Computed values

When SrSnO2S (#123) is calculated with PBEsol, the enthalpy of formation is -1.7 eV atom⁻¹.
When WSeTe (#187) (P-6m2 ordering, 7% unlike pairs) is calculated with LDA (remark: doubtful: it includes the strain energy of another functional's geometry), the enthalpy of formation is -0.3 eV atom⁻¹.